formula & symmetry & method & incompressibility [GPa] \\
\hline
InVTi2 & P4/mmm & DFT-PBEsol & 126 \\